First-principles data

DFT (LDA) run on BST50 (space group Fm-3m) (remark: doubtful: it includes the strain energy of another functional's geometry) finished: energy of mixing from SrTiO3 and BaTiO3 in the I4/mcm structure = 7.948 meV/atom